Computed values

r2SCAN on r2SCAN+rVV10 geometries predicts that a surface Ru atom (bonded to H and 9 Ru, and to C and Si of the adsorbate; level with the adsorbate-free surface's top heavy atom) beside reacted SiMe2Cl2 (split into C2H6ClSi (on Ru) and Cl (on Ru)) on clean Ru(0001) surface (surface concentration Γ = 0.99 nm⁻²) (remark: other products may be lower) has a Bader charge on Ru in the ground state of 0.03 e and a Ru Bader charge (core-hole state, incl. hole charge) of -0.24 e.
r2SCAN on r2SCAN+rVV10 geometries predicts that a surface Ru atom (bonded to 6 Al and 4 Ru, and to O and C of the adsorbate; 0.1 Å above the adsorbate-free surface's top heavy atom; one of 2 alike) beside reacted tricarbonyl(2,3-dimethylbutadiene)ruthenium (split into C8H10O2Ru (on Al and Ru) and CO (on Ru)) on clean RuAl(110) slab (surface concentration Γ = 1.00 nm⁻²) (remark: other products may be lower) has a Bader charge on Ru in the ground state of -1.42 e, a Ru Bader charge (core-hole state, incl. hole charge) of -1.31 e and a range of initial-state Ru 3d5/2 core-level shifts among like atoms (max − min) of 0.06 eV.